DFT results

Formula, Space group, System, Functional, Remark, Substitution energy [eV]
In2Ga3PAs4, Cm, "Al substituting for In (next to 3 As and 1 P), 1 in 6", AM05, doubtful: it includes the strain energy of another functional's geometry, -0.47
CaMg2Au2, P2/m, "substitutional Ni on the Au site (Ni_Au), 1 out of 12", PET-OMat-S (machine-learned potential), -, 1.32
InGa2AlP4, I-4, "substitutional Si on the P site (Si_P), 1 out of 16", r2SCAN+D3(BJ), doubtful, 2.18
Ti2TaSi6, C222, "substitutional Hf on the Ta site (Hf_Ta), 1 out of 4", SevenNet-l3i5 (machine-learned potential), -, -0.15
Cu2HgSnTe4, I-42m, "Bi substituting for Hg, 1 in 4", WC, doubtful: it includes the strain energy of another functional's geometry, 1.07
delafossite AgAlO2, R-3m, "Pt substituting for Ag, 1 in 7", mBEEF, doubtful: it includes the strain energy of another functional's geometry, 0.95
BaMgGa, P4/nmm, "substitutional In on the Mg site (In_Mg), 1 out of 8", PBEsol+D3(BJ), doubtful: it includes the strain energy of another functional's geometry, -0.67
MgPbF6, R-3, "Bi substituting for Pb, 1 in 4", LDA, doubtful: it includes the strain energy of another functional's geometry, -0.28
In3Ga3N4As2, P3m1, "Co substituting for Ga (site 2 of 3), 1 in 9", r2SCAN, -, 1.09
BeZn3O4, Pmn21, "Cd substituting for Zn (site 2 of 2), 1 in 12", HSE06, doubtful: it includes the strain energy of another functional's geometry, 1.42
In2Ga6P7As, R3m, "substitutional Hg on the Ga site (Hg_Ga) (site 6 of 6), 1 out of 18", r2SCAN, -, 2.02
Nb3Cu2, I4/mmm, "substitutional W on the Nb site (W_Nb) (next to 2 Cu and 12 Nb), 1 out of 15", rMS-RPBEl, doubtful: it includes the strain energy of another functional's geometry, -0.10